crystal, system, theory, remark, "solute segregation energy at the as-cleaved fracture surface, no redistribution to more stable sites, relative to a substitutional site in bulk Mo (negative means attraction to the surface) [eV]"
rhenium at the Σ11 (332)[1-10] symmetric tilt boundary of body-centered cubic Mo, one solute atom per 0.93 nm², DFT (r2SCAN), not checked against measurements, 0.23